Crystal  Functional  Remark  Standard deviation over sites beside voids of the energy as two hydroxyls less that as the whole molecule [eV]
one added water molecule (whole or as two hydroxyls) in amorphous In-Ga-Zn oxide (In:Ga:Zn = 5:1:6)  HSE06  a learned potential made the glass; not checked against measurements, and a related check on crystals missed  0.38
incorporated water (one molecule, as H2O or two hydroxyls) in low-density InGaZnO4 glass (ρ = 5.53 g·cm⁻³)  HISS  a learned potential made the glass; not checked against measurements, and a related check on crystals missed  0.35
one added water molecule (whole or as two hydroxyls) in amorphous In-Ga-Zn oxide (In:Ga:Zn = 1:1:2)  r2SCAN  a learned potential made the glass; not checked against measurements, and a related check on crystals missed  0.30
one added water molecule (whole or as two hydroxyls) in amorphous In-Zn oxide (In:Zn = 5:1)  HSE06  a learned potential made the glass; not checked against measurements, and a related check on crystals missed  0.38